{"compound": "gaseous SiH(NEt2)2", "system": "name: bis(diethylamido)hydridosilicon", "method": "G0W0@ωB97X-D3(BJ)//ωB97X-D3(BJ)", "remark": "not checked against measurements", "binding energy of occupied level 1, counted from the highest, with levels of like energy grouped [eV]": 6.9, "binding energy of occupied level 2, counted from the highest, with levels of like energy grouped [eV]": 8.3, "binding energy of occupied level 3, counted from the highest, with levels of like energy grouped [eV]": 8.7, "binding energy of occupied level 4, counted from the highest, with levels of like energy grouped [eV]": 9.5, "binding energy of occupied level 5, counted from the highest, with levels of like energy grouped [eV]": 11.5, "binding energy of occupied level 6, counted from the highest, with levels of like energy grouped [eV]": 11.6}
{"compound": "isolated W adatom on Mo(110) whose top layer contains Zn at a fraction of 1/4", "method": "transition-state theory on r2SCAN+rVV10", "remark": "not checked against measurements; the added element's arrangement is assumed; the prefactor is assumed, and may be tenfold off", "k_ex per path, adatom ↔ surface atom (T = 25 °C) [s⁻¹]": 1e-08, "k_ex per path, adatom ↔ surface atom (T = 100 °C) [s⁻¹]": 0.00012, "k_ex per path, adatom ↔ surface atom (T = 250 °C) [s⁻¹]": 5.5, "k_ex per path, adatom ↔ surface atom (T = 400 °C) [s⁻¹]": 2100}
{"compound": "hydroxylated monoclinic ZrO2(-111), with 4.5 bridging OH per nm²", "system": "reaction O-H* + SiH2Cl2 → O-SiH2Cl* + HCl (first ligand exchange), 1.33 nm² cell", "method": "ωB97M-V//r2SCAN+rVV10", "remark": "r2SCAN+rVV10 missed its lab check on barriers; a higher saddle may lie on the way; the saddle covers only part of the step", "energy barrier measured from the adsorbed state [eV]": 0.60, "E_TS relative to separated reactants [eV]": -1.30, "overall energy barrier including desorption (largest rise from any state to a later one) [eV]": 1.59}
{"compound": "an extra Ni atom in amorphous GeO2", "system": "charge 0, mean over cells' lowest sites", "method": "r2SCAN+rVV10 on r2SCAN geometries", "remark": "not checked against measurements; a learned potential made the glass", "dissolution energy relative to bulk Ni [eV]": 0.76, "solution energy relative to a free nickel atom [eV]": -4.09}
{"compound": "*SiH₄ + *Cl → *SiH₃ + *HCl on tetragonal MoSi₂(112), Si-terminated, with 8.1 Cl/nm² preadsorbed", "system": "A = 1.24 nm²", "method": "harmonic transition-state theory on rev-vdW-DF2", "remark": "this method missed its lab check on clean surfaces' barriers; the surface itself rearranges; the layer has a lower arrangement that the search missed; the barrier may be too high, as the path starts above the reactants' lowest state; the layer rearranges into a higher form than its reference, and a lower one may exist; may include a further rebuilding of the surface", "log10 of the forward rate coefficient in s⁻¹ per surface site at 200 °C, for unit coverages of the reactants": -7.6, "log10 of the forward rate coefficient in s⁻¹ per surface site at 300 °C, for unit coverages of the reactants": -4.2, "log10 of the forward rate coefficient in s⁻¹ per surface site at 400 °C, for unit coverages of the reactants": -1.8}
{"compound": "cubic GaSb", "space_group": "F4̄3m", "system": "shear plane (111), shear direction [112̄], isotropic tension held at 2 GPa, remaining stresses relaxed, with the hydrostatically expanded crystal as the stress and strain reference", "method": "RPBE", "shear stress based on instantaneous area at a shear strain γ of 42% [GPa]": 3.48}
{"compound": "wurtzite GaN", "system": "Cd dopant on a Ga site complexed with a Mg dopant on a Ga site, most stable geometry for each charge state", "method": "r²SCAN", "remark": "the pair may not be bound; not checked against measurements", "min eig(P_ij), elastic dipole tensor, q = -2, E_F − E_VBM = 0 (positive for expansion) [eV]": 13.3, "second-largest principal value of the elastic dipole tensor P_ij at q = -2 with the Fermi level at the valence band edge (positive sign for expansion) [eV]": 13.6, "largest principal value of the elastic dipole tensor in charge state -2 with the Fermi level at the VBM (positive for lattice expansion) [eV]": 17.0}
{"compound": "cubic ZrC", "space_group": "Fm3̄m", "system": "interstitial Sb atom", "method": "RPBE on r2SCAN geometries", "remark": "not checked against measurements; it pushes an atom of C off its site", "dissolution energy of Sb, referenced to bulk Sb [eV]": 8.02}
{"compound": "reactant complex of the gas-phase ligand exchange VOCl3 + Al(N(CH3)2)3 → VO(N(CH3)2)Cl2 + Al(N(CH3)2)2Cl", "system": "singlet state", "method": "r2SCAN-D4//ωB97X-D3(BJ)", "remark": "not checked against measurements", "enthalpy relative to the separated reactants at 298 K [kJ mol⁻¹]": -79.1}
{"compound": "amorphous In-Zn oxide (In:Zn = 1:2)", "system": "O atom (bonded to 4 Zn at 1.83 to 2.13 Å), defect-free, quenched sample 6", "method": "HSE06 on r2SCAN geometries", "remark": "such values missed their lab check; a learned potential made the glass", "electric quadrupole coupling constant C_Q of the O-17 nucleus [MHz]": 2.34}
{"compound": "aluminum adatom on tantalum (100)", "method": "transition-state theory on RPBE with r2SCAN+rVV10's prefactor", "remark": "the same calculation in r2SCAN+rVV10 missed its lab check on barriers", "adatom hop rate per path along the easy diffusion direction at 25 °C [s⁻¹]": 2.8e-09, "adatom hop rate per path along the easy diffusion direction at 100 °C [s⁻¹]": 5.6e-05, "adatom hop rate per path along the easy diffusion direction at 250 °C [s⁻¹]": 4.5, "adatom hop rate per path along the easy diffusion direction at 400 °C [s⁻¹]": 2400}
{"compound": "gas-phase protolysis Sc(MeCp)3 + CH3OH → Sc(CH3O)(MeCp)2 + MeCpH", "system": "MeCpH: 1-methylcyclopentadiene", "method": "PBE0-D3(BJ)//ωB97X-D3(BJ)", "remark": "the same calculation in ωB97M-V missed its lab check on transition metals' reaction enthalpies", "heat of reaction ΔH at 298 K [kJ mol⁻¹]": -46.6}
{"compound": "the reaction Al(C2H5)2Cl* → Al(C2H5)Cl* + C2H5* on Al-terminated D023-ZrAl3(110)", "method": "harmonic transition-state theory on optB88-vdW//rev-vdW-DF2", "remark": "the same calculation in rev-vdW-DF2 missed its lab check on barriers; no saddle was found on the path", "log10 of the forward rate constant in s⁻¹ at 200 °C": 12.8, "log10 of the forward rate constant in s⁻¹ at 300 °C": 12.9, "log10 of the forward rate constant in s⁻¹ at 400 °C": 13.0, "common logarithm of the rate constant of the back reaction in s⁻¹ per site, at 300 °C and unit coverages": 11.4, "reactive sticking coefficient at 300 °C (log10)": 0.0}
{"compound": "reaction Ru(C6H6)(chd)* → Ru(C6H6)* + chd* on Al/Ru-terminated RuAl(110)", "system": "chd: 1,3-cyclohexadiene", "method": "optB88-vdW//rev-vdW-DF2", "remark": "this method puts whole depositions too far uphill", "reaction energy at infinite separation of the adsorbed species [eV]": -2.43}
{"compound": "amorphous Y2O3", "system": "one N2 molecule, at one cell's bottleneck, centred 1.82 Å from the nearest atom of the undisturbed glass, closest contact N to O 2.18 Å", "method": "r2SCAN+rVV10", "remark": "a learned potential made the glass; bonds of the glass change; the gas is partly an ion, which semilocal DFT favours; a lower path may be missing", "hop distance over the barrier [Å]": 0.9, "largest net atomic displacement in the glass network on barrier crossing [Å]": 0.6, "saddle-point energy of that single hop relative to its higher-energy endpoint (lower-precision settings) [eV]": 0.30, "energy barrier for that single jump from its lower-energy side at coarser settings [eV]": 0.37}
{"compound": "wurtzite AlN", "space_group": "P6₃mc", "system": "Y dopant on an Al site complexed with the Al vacancy, charge -2, spin 1/2, about Cs symmetry, nucleus: Al with 4 N at 1.86 to 1.92 Å, 1.86 Å from the atom with the most spin, mean of 2 alike", "method": "HSE", "remark": "the isotropic part lacks core polarization", "²⁷Al principal hyperfine constant A_ii (smallest in magnitude) [MHz]": -26.6, "principal ²⁷Al hyperfine coupling of second-largest magnitude [MHz]": -29.1, "largest-magnitude principal component of A(²⁷Al) [MHz]": -29.2}